Calculations on a surface As atom (bonded to H, As and 2 Ga; 0.4 Å below the surface's top heavy atom; one of 4 alike) of GaAs(100)-(2×2), ending in As dimers with one H each with r²SCAN ΔSCF on r²SCAN+rVV10 geometries (remark: its lab check passed, but had no case like this; its calibration, in a metal, may not carry over) yield a core-level As 3d5/2 binding energy (from the vacuum level, calibrated to one measured line) of 46.29 eV.
With r²SCAN ΔSCF on r²SCAN+rVV10 geometries, we obtain for an As atom (bonded to 3 H, and to Ti of the surface) of intact adsorbed AsH3 on bare C54-TiSi2(001) (coverage 0.64 per nm²) (remark: its lab check passed, but had no case like this; the thin slab distorts; the surface is metastable, as it has a lower form; its calibration, in a metal, may not carry over; at best metastable, as a reacted form is lower) a core-level As 3d5/2 binding energy (from the Fermi level, calibrated to one measured line) of 43.01 eV.
Calculations on an As atom (bonded to 3 Cl, and to Cu of the surface) of intact adsorbed AsCl3 on pristine copper (111) substrate (surface coverage 1.14 nm⁻²) with r²SCAN ΔSCF on r²SCAN+rVV10 geometries (remark: its lab check passed, but had no case like this; its calibration, in a metal, may not carry over; at best metastable, as a reacted form is lower) yield a core-level As 3d5/2 binding energy (from the Fermi level, calibrated to one measured line) of 43.14 eV.
With PBEsol ΔSCF on r²SCAN+rVV10 geometries, we obtain for an As atom (bonded to 3 Ir of the surface) of reacted AsH3 (split into As (on Ir) and 3 × H (on Ir)) on pristine iridium (111) substrate (surface coverage 0.98 nm⁻²) (remark: its lab check passed, but had no case like this; its calibration, in a metal, may not carry over; other products may be lower) a core-level As 3d5/2 binding energy (from the Fermi level, calibrated to one measured line) of 40.80 eV.